Calculated properties

* zinc-blende GaAs (F-43m), O on As's site next to S on As's site, charge +1, spin 1/2, about Cs symmetry, nucleus: As with 4 Ga at 2.44 to 2.48 Å, 2.48 Å from the atom with the most spin, mean of 2 alike: PBEsol on HSE06 geometries (remark: this charge is never the stable one) CQ(⁷⁵As) 32.1 MHz, atomic spin population (Voronoi partitioning) 0.078 electrons